When a surface Ti atom (bonded to 5 N, and to C of the adsorbate; 0.1 Å below the adsorbate-free surface's top heavy atom; one of 2 alike) beside intact adsorbed AlMe3 on TiN(100) (clean surface) (at a coverage of 0.86/nm²) is calculated with PBEsol ΔSCF on r²SCAN+rVV10 geometries (remark: its lab check passed, but had no case like this; its calibration, in a metal, may not carry over), the core-level Ti 2p3/2 binding energy (from the Fermi level, calibrated to one measured line) is 454.82 eV.

When a Ti atom (bonded to 1 C at 2.03 Å and 5 N at 2.06 to 2.25 Å; bonded to the added C; in the electrode's outer plane) at C on O's site (2.2 Å into the monoclinic HfO2(010) from the electrode's outer plane) in a stack of m-phase HfO2(010) film between TiN(001) contacts is calculated with PBEsol ΔSCF on r²SCAN geometries (remark: atoms' shifts narrowly missed their lab check; one small model of the interface; the stack has a lower, rebuilt form; includes a wider rearrangement of the stack), the core-level Ti 2p3/2 binding energy (from the Fermi level, calibrated to one measured line) is 455.74 eV, the core-level Ti 2p binding-energy shift (relative to the mean line inside the electrode without the defect) is 0.22 eV, the initial-state part of the Ti 2p shift (relative to the mean line inside the electrode without the defect) is 0.04 eV and the final-state (screening) part of the Ti 2p shift (relative to the mean line inside the electrode without the defect) is 0.18 eV.

We ran PBEsol ΔSCF on r²SCAN+rVV10 geometries on a surface Ti atom (bonded to H and 7 Si, and to C and Al of the adsorbate; 0.1 Å above the adsorbate-free surface's top heavy atom) beside intact adsorbed AlMe3 on clean C54-TiSi2(001) (at a coverage of 0.64/nm²) (remark: its lab check passed, but had no case like this; the thin slab distorts; the surface is metastable, as it has a lower form; its calibration, in a metal, may not carry over; a bond of the surface opens) and found that its core-level Ti 2p3/2 binding energy (from the Fermi level, calibrated to one measured line) is 453.87 eV.

We ran PBEsol ΔSCF on r²SCAN+rVV10 geometries on a surface Ti atom (bonded to 5 O, and to O of the adsorbate; 1.5 Å below the adsorbate-free surface's top heavy atom) beside the adsorbed product of the step O-H* + MoO2Cl2 → O-MoO2Cl* + HCl on hydroxylated anatase TiO2 (001) facet with 4.7 singly coordinated OH groups per nm² (at a coverage of 0.78/nm²) (remark: its lab check passed, but had no case like this; the real surface's full reconstruction is left out; its calibration, in a metal, may not carry over; the product may have lower forms; less sure for a transition metal in a compound) and found that its core-level Ti 2p3/2 binding energy (from the vacuum level of the adsorbate-free surface, calibrated to one measured line) is 462.91 eV.